{"compound": "Sc2Zn2Al", "space_group": "P4/mbm", "method": "r2SCAN", "imaginary part of the interband dielectric function at 0.5 eV": 33, "imaginary part of the interband dielectric function at 0.75 eV": 24, "imaginary part of the interband dielectric function at 1 eV": 30, "imaginary part of the interband dielectric function at 1.25 eV": 35, "imaginary part of the interband dielectric function at 1.5 eV": 23, "imaginary part of the interband dielectric function at 2 eV": 18}
{"compound": "V2O3(SeO4)2", "space_group": "C2/c", "method": "r2SCAN", "B/G ratio": 1.35, "speed of sound (longitudinal) [km/s]": 4.43, "speed of sound (transverse waves) [km/s]": 2.70, "vm [km/s]": 2.98, "TD [K]": 377, "amorphous limit of the lattice thermal conductivity [W/m-K]": 0.99}
{"compound": "BaMgGeSe4", "space_group": "P21/m", "method": "r2SCAN+rVV10 shifted to the HSE06 gap", "calculated blueshift of the absorption onset from the bandgap [eV]": 0.35, "direct absorption edge (α = 10 μm⁻¹) [eV]": 3.47, "589 nm absorption coefficient due to k-conserving transitions [per μm]": 0.00, "ideal solar cell efficiency for a 0.5 μm thick absorber with direct absorption only [%]": 11.6}
{"compound": "Mg8IrGe2", "space_group": "C2/m", "method": "r2SCAN", "imaginary part of the interband dielectric function at 0.5 eV": 31, "imaginary part of the interband dielectric function at 0.75 eV": 19, "imaginary part of the interband dielectric function at 1 eV": 18, "imaginary part of the interband dielectric function at 1.25 eV": 25, "imaginary part of the interband dielectric function at 1.5 eV": 35, "imaginary part of the interband dielectric function at 2 eV": 31}
{"compound": "Rb2KBi2", "space_group": "C2/c", "method": "r2SCAN+rVV10", "6p orbital population per Bi atom (occupied states)": 4.1, "occupied Bi 6p band center relative to the Fermi level [eV]": -1.35}
{"compound": "MgTaB4", "space_group": "P6/mmm", "method": "r2SCAN", "Fermi-level density of states [per eV per atom]": 0.28}
{"compound": "CaLa2SnN", "space_group": "P4/mmm", "method": "r2SCAN+rVV10", "average QTAIM atomic volume of Ca [Å3]": 14.7, "average QTAIM atomic volume of La [Å3]": 24.2, "average QTAIM atomic volume of Sn [Å3]": 47.4, "average QTAIM atomic volume of N [Å3]": 16.4}
{"compound": "NaPb2LaS4", "space_group": "I4/mmm", "method": "r2SCAN+rVV10", "3p orbital population per S atom (occupied states)": 4.8, "occupied S 3p band centre relative to the VBM [eV]": -2.52}
{"compound": "Zn4MnSe5", "space_group": "R3m", "method": "r2SCAN", "dNN(Zn–Se) [Å]": 2.45, "dNN(Mn–Se) [Å]": 2.50}
{"compound": "Cs2KCu3P2", "space_group": "R-3m", "method": "r2SCAN+rVV10", "E_f [eV atom⁻¹]": -0.34}
{"compound": "ordered Ba1.5Ca0.5Ge", "space_group": "Ibam", "method": "r2SCAN", "V/N [Å³/atom]": 37.9}
{"compound": "RbU(PO4)2", "space_group": "P-3m1", "method": "r2SCAN+U", "net spin moment [μ_B/atom]": 0.08}
{"compound": "YSc3Al8", "space_group": "P3m1", "method": "r2SCAN", "interband ε2 averaged over 800–2500 nm": 36}
{"compound": "Ba2Cu2Zn3", "space_group": "C2/m", "method": "r2SCAN", "unsigned quadrupole coupling constant (QCC) of Cu [MHz]": 25.7, "highest NQR transition frequency for Cu [MHz]": 13.1}
{"compound": "MnAu2Br6", "space_group": "C2/c", "method": "r2SCAN+U+rVV10", "calculated fundamental gap including spin–orbit effects [eV]": 0.00}
{"compound": "double perovskite Ca3OsO6", "system": "osmium-189 Mössbauer spectra", "method": "r2SCAN", "Os IS (vs. 189Ir source) [mm/s]": -1.03}
{"compound": "KRuO3", "space_group": "R-3", "method": "r2SCAN", "net spin moment [μ_B/atom]": 0.00}
{"compound": "Mg2CrV3O8", "space_group": "R-3", "method": "r2SCAN+U", "CBM effective mass [m_0]": 10.00}
{"compound": "La3Pt3Ge", "space_group": "C2/m", "method": "r2SCAN", "ρλ along the worst axis [×10⁻¹⁶ Ω m²]": 30.6}
{"compound": "SrCu3S3", "space_group": "P63/m", "method": "r2SCAN", "E_f [eV atom⁻¹]": -0.85}
{"compound": "AgBiO2", "space_group": "P63/mmc", "method": "r2SCAN", "4d orbital population per Ag atom (occupied states)": 9.7, "occupied Ag 4d band centre relative to the VBM [eV]": -3.33, "6s orbital population per Bi atom (occupied states)": 1.8, "occupied Bi 6s band centre relative to the VBM [eV]": -9.13, "6p orbital population per Bi atom (occupied states)": 1.3, "occupied Bi 6p band centre relative to the VBM [eV]": -4.66}
{"compound": "CaLa2As2", "space_group": "P4/mbm", "method": "r2SCAN+rVV10", "dNN(La–As) [Å]": 3.04, "dNN(Ca–As) [Å]": 3.06}
{"compound": "CeH2CP2O6", "space_group": "C2/m", "method": "r2SCAN+U", "B/G ratio": 1.64, "speed of sound (longitudinal) [km/s]": 4.85, "speed of sound (transverse waves) [km/s]": 2.81, "vm [km/s]": 3.12, "TD [K]": 407, "amorphous limit of the lattice thermal conductivity [W/m-K]": 1.1}
{"compound": "La2NpZrN4", "space_group": "P2/m", "method": "r2SCAN", "dNN(Zr–N) [Å]": 2.29, "dNN(Np–N) [Å]": 2.39, "dNN(La–N) [Å]": 2.61}
{"compound": "Ba2CdGa7", "space_group": "P-4m2", "method": "r2SCAN", "4p orbital population per Ga atom (occupied states)": 2.4, "occupied Ga 4p band center relative to the Fermi level [eV]": -2.98}
{"compound": "NaCd2CrF8", "space_group": "Cmmm", "method": "r2SCAN+U", "magnetic polarization J [T]": 0.21}
{"compound": "Na4Ce3NdS8", "space_group": "R-3m", "method": "r2SCAN", "E_f [eV atom⁻¹]": -2.09}
{"compound": "CaMg2BiP", "space_group": "P3m1", "method": "r2SCAN+rVV10", "6s orbital population per Bi atom (occupied states)": 1.8, "occupied Bi 6s band centre relative to the VBM [eV]": -10.70, "6p orbital population per Bi atom (occupied states)": 5.0, "occupied Bi 6p band centre relative to the VBM [eV]": -2.05, "3p orbital population per P atom (occupied states)": 5.0, "occupied P 3p band centre relative to the VBM [eV]": -2.77}
{"compound": "LaBrClF", "space_group": "R3m", "method": "r2SCAN+rVV10", "energy separation ΔE to the next valence band [eV]": 0.07}
{"compound": "ordered Ba0.75Sr0.25Ag", "space_group": "Pmm2", "method": "r2SCAN", "bare intraband plasma frequency ħω_p [eV]": 3.32, "smallest principal Drude plasma energy ħω_p [eV]": 2.50, "lowest plasmon frequency [eV]": 7.54, "plasmonic figure of merit −ε′/ε″ at 633 nm": 0.57, "solar-weighted absorptance of an optically thick sample [%]": 41, "luminous transmittance of a 10 nm thick film [%]": 46}
{"compound": "C12H14Cl2N2OS", "space_group": "P-1", "method": "r2SCAN+rVV10 shifted to the HSE06 gap", "n∞": 1.77, "ε_inf": 3.14, "optical constant n at 589 nm": 1.82, "Δn(λ → ∞)": 0.252, "birefringence value (Δn) at λ = 589 nm": 0.286, "Abbe number (νd)": 20}
{"compound": "Ba2Pt4In3Bi", "space_group": "P-4m2", "method": "r2SCAN", "imaginary part of the interband dielectric function at 0.5 eV": 69, "imaginary part of the interband dielectric function at 0.75 eV": 40, "imaginary part of the interband dielectric function at 1 eV": 39, "imaginary part of the interband dielectric function at 1.25 eV": 38, "imaginary part of the interband dielectric function at 1.5 eV": 26, "imaginary part of the interband dielectric function at 2 eV": 11}